crystal, space group, system, method, remark, result
PbS2Sn, -, "(10-10)-cut slab, about 8 Å thick ({211} on the underlying cubic axes)", hybrid DFT (HSE06), -, calculated electronic band gap 0.78 eV
AlMo6Pt, P-4m2, "neutral antisite Al on the Pt sublattice, 32-atom cell", OFR2, -, DOS near E_F (about ±0.4 eV) 0.689 states/eV per atom
Nb3V3Pt2, R32, "(10-10) surface, 8.1 Å film", hybrid DFT (HSE06), doubtful: it includes the strain energy of another functional's geometry, surface energy γ 2.80 J/m²
GeTi2, P-62m, -, DFT (r2SCAN), -, mean atomic volume 16.2 Å³ per atom
InSbTe2(11-20) surface, R3m, 10.7 Å film, WC, -, electron affinity (EA) 4.03 eV
CaNiO3(100) surface, I4/mcm, 10.1 Å film, DFT (r2SCAN), -, net magnetization 0.18 μ_B/atom
Cs2PdS2, Immm, -, DFT-LDA, -, calculated E_g (direct) 1.478 eV
Ru2Si, Pnma, "Si-site Mn, 1 in 8", revTPSS, -, DOS near E_F (about ±0.4 eV) 0.757 states/eV per atom
Ga2Se3, C2/m, "nanosheet, 2 layers", HISS, -, ionization energy 5.97 eV
CdZn7S6Te2, P3m1, -, SevenNet-0+D3(BJ) (machine-learned potential), -, G_VRH 19.13 GPa; VRH Young's modulus 52.35 GPa; C11 93.02 GPa; C12 56.09 GPa; C13 46.65 GPa; C33 110.6 GPa
MgInSnBi, P4mm, "(110) surface, 14.6 Å film", DFT (r2SCAN), -, mean nearest-neighbour distance 3.135 Å; film thickness t from the outermost nuclear positions 12.35 Å; minimum atomic pair distance r_min 3.042 Å
ordered Hf0.25Zr0.5Ti0.25N, P-6m2, -, r2SCAN+SOC, doubtful: it includes the strain energy of another functional's geometry, heat of formation -1.83 eV/atom